First-principles data

clean Pd(111) surface after uptake of 11.4 O atoms/nm², reaction H2O(g) → O(surface) + H2(g), A = 0.79 nm² per surface cell | rev-vdW-DF2//r2SCAN+rVV10 (remark: r2SCAN+rVV10 missed its lab check; a rebuilt layer, which a real surface needn't reach; its electronic state is in doubt; r2SCAN+rVV10's magnetism here may be an artefact) | mean reaction energy (from zero up to this coverage) 1.51 eV
β-Si₃N₄(0001) with 6.0 NH₂/nm² and 6.0 NH/nm², band of the Si-N stretch of NH2 bonded to Si (mixed with the motion of the slab's own bonds; 4 modes per cell) at the reacting site before the step N-H* + HfCl4 → N-HfCl3* + HCl, A_cell = 1.5 nm² | r2SCAN+rVV10 (remark: not checked against measurements) | infrared intensity (per cell, field normal to the surface) 88 km/mol
bare Rh(111), ordered monolayer of the carboxylic acid C7H5F9O2 (R-COOH → RCOO* + ½ H2, R = 1H,1H,2H,2H-perfluorohexyl), 2.68 molecules per nm², 1 per cell | r2SCAN+rVV10 on rev-vdW-DF2 geometries (remark: this kind of calculation missed its lab check; such changes were mostly too negative) | change in work function on coating -0.45 eV
o-hafnium oxide [Pca2₁], H in an interstitial position complexed with a Ti atom occupying a Hf lattice site, charge +2, spin 1/2, about C1 symmetry, nucleus: Hf with 7 O at 2.03 to 2.23 Å, 3.17 Å from the atom with the most spin | DD-PBE0 on HSE06 geometries (remark: hardly checked against measurements for such a metal; the electron may be partly the host's own; the isotropic part lacks core polarization) | isotropic ¹⁷⁷Hf hyperfine coupling a -6.17 MHz | axial ¹⁷⁷Hf hyperfine coupling b (A∥ = a + 2b) -0.17 MHz
decomposition of C₂H₆* into C₂H₅* and H* over Si/Ti-terminated TiSi₂(131) in the C54 phase (lattice constants ordered a < b < c) | r2SCAN+rVV10//rev-vdW-DF2 (remark: not checked against measurements) | reaction energy (each species adsorbed separately) 0.26 eV
(0001) face of wurtzite-structure ZnO after hydroxylation, carrying 5.6 OH bridges per nm², surface Zn atom (bonded to 4 O, and to F of the adsorbate; 1.1 Å below the adsorbate-free surface's top heavy atom) beside reacted ClF3 (split into ClF2 (on O and Zn) and F (on Zn)), areal coverage of 0.92 per square nanometer | PBEsol ΔSCF on r2SCAN+rVV10 geometries (remark: its lab check passed, but had no case like this; the slab has an unscreened polarization field; the slab's own field lowers the top's lines by roughly 0.2 eV against the substrate's; other products may be lower) | core-level Zn 2p3/2 binding-energy shift (relative to the substrate's own line) 0.15 eV
one Br atom on free-standing monolayer h-BN with a vacancy cluster of one B and its three nearest neighbours, as landed | r2SCAN+rVV10 (remark: within the noise) | harmonic wavenumber of the guest with the sheet held still (2nd highest mode) 89 cm-1 | harmonic wavenumber of the guest with the sheet held still (3rd highest mode) 68 cm-1
amorphous GaZnO_x (Ga/Zn = 2/1), H atom (neighbours Zn at 1.65 Å (which has 3 O), Ga at 1.69 Å (4 O); nearest O at 2.44 and 2.52 Å) at interstitial H (charge -1; as H on metal; nearest metals Zn at 1.7 Å, Ga at 1.7 Å, Ga at 2.8 Å, Ga at 3.0 Å and Ga at 3.4 Å) | r²SCAN (remark: such values missed their lab check, which had only other elements; a learned potential made the glass; usually not the lowest form at this charge) | quadrupole coupling C_Q of ²H 0.061 MHz | field-gradient asymmetry η 0.47
amorphous In-Ga-Zn-O (In:Ga:Zn = 1:1:4), O atom (bonded to 1 In, 1 Ga and 1 Zn; 2.70 Å from the defect) at an O vacancy holding two H (charge 0; as two H on metals; the missing O was bonded to 1 In, 1 Ga and 2 Zn; nearest metals Ga at 1.8 Å, Zn at 2.1 Å, In at 2.4 Å, Zn at 2.6 Å and Ga at 3.3 Å) | r²SCAN (remark: such values missed their lab check; a learned potential made the glass) | quadrupole coupling C_Q of ¹⁷O 4.13 MHz | field-gradient asymmetry η 0.48
ferroelectric orthorhombic zirconia, Rh atom occupying a Zr lattice site | HSE (remark: a further charge may be stable) | lowest stable charge -5 e
SiH2(NHtBu)2 adsorbed on GaN(0001), with OH on three in four of the top Ga atoms and H2O on the rest, molecular adsorbate, areal density 0.95 nm⁻² | r2SCAN+rVV10 (remark: the slab has an unscreened polarization field; the surface is metastable, as it has a lower form) | net Bader charge on the adsorbate 0.06 e | vacuum level shift on adsorption -0.23 eV
α-cristobalite SiO₂(101) surface with 4.9 single silanol groups per nm², band of the Si-O stretch of O bonded to Mo and Si (mixed with the Mo-O stretch of O bonded to Mo and Si; one mode per cell) at the reacting site before the step O-MoOCl3* + H2S → O-MoOCl2(SH)* + HCl (earlier: MoOCl4 binds at O-H and loses Cl as HCl), A_cell = 1.6 nm² | GGA-PBEsol (remark: not checked against measurements) | infrared intensity (per cell, field normal to the surface) 400 km/mol
the reaction Cu(C2H5)* + H* → Cu* + C2H6* on Al/Cu-terminated θ-CuAl2(101) | harmonic transition-state theory on optB88-vdW//rev-vdW-DF2 (remark: the same calculation in rev-vdW-DF2 missed its lab check on barriers) | log10 of the forward rate constant in s⁻¹ (200 °C, per site at unit coverages) 2.0 | log10 of the forward rate constant in s⁻¹ (300 °C, per site at unit coverages) 4.1 | log10 of the forward rate constant in s⁻¹ (400 °C, per site at unit coverages) 5.5 | log10 of the backward rate constant in s⁻¹ (300 °C, per site at unit coverages) -1.0
gaseous AlCl(NHMe), name: chloro(methylamido)aluminium | G0W0@ωB97X-D3(BJ)//ωB97X-D3(BJ) (remark: not checked against measurements) | binding energy of occupied level 7 (counted from the highest, with levels of like energy grouped) 15.0 eV | binding energy of occupied level 8 (counted from the highest, with levels of like energy grouped) 16.6 eV | binding energy of occupied level 9 (counted from the highest, with levels of like energy grouped) 21.8 eV | binding energy of occupied level 10 (counted from the highest, with levels of like energy grouped) 24.6 eV | binding energy of occupied level 11 (counted from the highest, with levels of like energy grouped) 27.0 eV
the reaction HfCl4(g) + 2 SiH4(g) → HfSi2(s) + 2 H2(g) + 4 HCl(g) | RPBE//rev-vdW-DF2 (remark: this method missed its lab check, putting depositions too far uphill) | electronic reaction energy 3.96 eV | reaction free energy with each gas at 1 bar (200 °C) 2.28 eV | reaction free energy with each gas at 1 bar (300 °C) 1.95 eV | reaction free energy with each gas at 1 bar (400 °C) 1.61 eV
4H-silicon carbide, Fe atom occupying a Si lattice site, 4H phase, 1×10²⁰ defects/cm³ on Si h sites, +2 charge state, spin moment 2 μ_B each, excluding scattering by free carriers, isotropic average | HSE06 (partly with r2SCAN force constants) + T-matrix and Boltzmann transport (remark: the same calculation in r2SCAN missed its lab check on dopants that give free carriers; leaves out scattering by the defect's spin or reorientation; from a small supercell, whose images affect the defect strongly) | lattice thermal conductivity at 300 K (with only the defect's mass change) 304 W/(m K)
gas-phase dissociation Zr(OMe)4(OMe2)⁻ (in loosely held pieces) → Zr(OMe)3(OMe2) + OCH3⁻ | ωB97M-V//ωB97X-D3(BJ) (remark: not checked against measurements) | dissociation energy at 0 K 4.39 eV
HfZrO4 [P21], Be on Hf's site, an ordered alloy | DD-RSH-CAM (remark: this charge state isn't settled) | distance from the Be atom to its nearest neighbour, O (charge +4) 1.58 Å | displacement of the Be atom from the lattice site (charge +4) 0.86 Å | distance from the Be atom to its nearest neighbour, O (charge +2) 1.68 Å | displacement of the Be atom from the lattice site (charge +2) 0.76 Å | distance from the Be atom to its nearest neighbour, O (charge +1) 1.58 Å | displacement of the Be atom from the lattice site (charge +1) 1.01 Å
gas-phase oxidative addition of HBr to PtCl₂(CO) to form PtHBrCl₂(CO) | ωB97X-D3(BJ) | Hirshfeld charge on the Pt in the first reactant 0.41 e | Br-H distance (reacting bond in the second reactant) 1.42 Å | Br-H Mayer bond order (reacting bond in the second reactant) 0.99 | Hirshfeld charge on the Br in the second reactant -0.10 e
amorphous In-Ga-Zn-O (In:Ga:Zn = 1:3:6), O atom (neighbours Ga at 1.96 Å (which has 4 O), Ga at 1.98 Å (4 O), Zn at 1.98 Å (4 O), Zn at 2.24 Å (4 O); 2.81 Å from the defect) at an O vacancy (charge +2; the missing O was bonded to 2 Ga and 2 Zn; nearest metals Zn at 2.1 Å, Ga at 2.5 Å, Zn at 2.5 Å, Ga at 3.3 Å and Ga at 3.3 Å) | r2SCAN ΔSCF (remark: not checked against measurements; a learned potential made the glass; includes a lasting rearrangement of the glass; without the cell's charged background, about 0.2 eV higher per unit of positive charge) | core-level O 1s binding-energy shift (relative to its element's mean in the defect-free film) 0.80 eV
Ir(111) with fcc-site O at one-quarter-monolayer coverage in a (2×2) arrangement, band of the C-H stretch of CH bonded to two C and Ru (the lower in wavenumber of 2 such; one mode per cell) at the reacting site after the step RuCp2 → C10H9Ru* + H* (RuCp2 dissociates at a C-H bond of a ring), A_cell = 1.0 nm² | GGA-PBEsol (remark: such values missed their lab check in r2SCAN+rVV10; the product may have lower forms) | harmonic wavenumber 3004 cm-1
amorphous GaZnO_x (Ga/Zn = 1/5), O atom (bonded to 1 Ga and 3 Zn; 3.14 Å from the defect) at an O vacancy (charge 0; the missing O was bonded to 1 Ga and 3 Zn; nearest metals Zn at 1.6 Å, Ga at 1.6 Å, Zn at 2.4 Å, Zn at 2.4 Å and Ga at 3.2 Å) | HSE06 on r2SCAN geometries (remark: such values missed their lab check; a learned potential made the glass) | quadrupole coupling C_Q of ¹⁷O 3.94 MHz
V_O + N near the interface of a-ZrO₂ on a-SiO₂, z = 0.3 Å into amorphous ZrO₂, with z = 0 at interface 1 | r²SCAN (remark: one site in one model; a metastable level in HSE06; the glass itself may hold the carrier; the defect moves or rebonds away from this site; includes a wider rearrangement of the stack; the same calculation in HSE06 missed its lab check) | transition level above valence band of amorphous ZrO2 (+2/+1) 0.47 eV
P on Si's site with added H near the interface of HfO2/SiO2 on Si(001), 3.1 Å inside the Si from interface 1, where its top (001) surface meets SiO₂ | HISS (remark: one site in one model; the passivant doesn't stay bonded at the defect; not checked against measurements) | passivation reaction energy (negative if exothermic) exchanging atoms with H2 molecules (Fermi level at mid-gap of Si) 0.97 eV